We ran vdW-DF3-opt2 on PdV [Pnma, No. 62] and found that its formation energy from the elements is -0.16 eV/atom.
We ran DFT-r2SCAN on a neutral Sn vacancy (V_Sn) (site 4 of 4) in Sn₈GeSi₇ [P4̄, No. 81] (32-atom supercell, referenced to the pure elements) and found that its formation enthalpy is 1.96 eV.
We ran DFT-r2SCAN on Zn₄AgAu₂ [C2/m, No. 12] and found that its lattice parameter a is 7.565 Å, its b-axis length is 4.390 Å, its length of lattice vector c is 7.430 Å, its density is 10.88 g/cm3, its average distance from each atom to its closest neighbor is 2.598 Å and its average distance from Au to its 11 nearest neighbors is 2.776 Å.
When a substitutional Au impurity at the Ge site (Au_Ge) in Hf₃Ge₂ [P4/mbm, No. 127] (on 1 of 12 sublattice sites) is calculated with HISS, the DOS within ~0.4 eV of EF is 0.484 states/eV per atom.
When thortveitite-type Sc₂Ge₂O₇ is calculated with SevenNet-l3i5 (machine-learned potential), the average volume per atom is 12.9 Å3/atom.
When a substitutional Si impurity at the As site (Si_As) in Pt₅ZrAs [P4/mmm, No. 123] (on 1 of 4 sublattice sites) is calculated with DFT-HSE06, the DOS within ~0.4 eV of EF is 0.286 states/eV per atom.
We ran r2SCAN+D3(BJ) on the (100) surface of Mg3SnSe4 [I-42m] (6.1 Å film) and found that its theoretical lowest direct bandgap is 1.318 eV.
When cristobalite-like GeSe₂ [I4̄2d, No. 122] is calculated with DD-RSH-CAM, the theoretical largest Eg near the Fermi energy is 2.590 eV and the theoretical ε(lowest unoccupied) − ε(highest occupied) is 2.590 eV. In the lab, GeSe2 (amorphous) shows an optical gap of 2.2 eV (optical absorption).
When TiRuIrSn [Imm2] is calculated with DFT-r2SCAN, the Debye temperature derived from elastic moduli is 386.8 K.
We ran DFT-HSE06 on a neutral Se-on-In antisite defect (Se_In) in a sheet of InSbSSe₂ (35-atom supercell) (remark: doubtful) and found that its ionization energy is 5.26 eV.
When a neutral Ru vacancy (V_Ru) in Pd₅RuNb₂ [Pbam, No. 55] (32-atom supercell, referenced to the pure elements) is calculated with OFR2 (remark: doubtful: it includes the strain energy of another functional's geometry), the formation enthalpy is 2.45 eV.
When AgPt₆Hf [P4/mmm, No. 123] is calculated with DFT-HSE06, the DOS within ~0.4 eV of EF is 0.633 states/eV per atom.